Calculated properties

Compound, Space group, System, Functional, Result
rhombohedral Bi2Se3, R-3m, -1.5% uniaxial strain along [0001], rVV10, E(ε) − E(0) 0.734 meV per atom; axial stress under uniaxial loading (tensile positive) -0.526 GPa
MoIr₅Al₄, #123, -, BEEF-vdW, ΔHf -0.81 eV per atom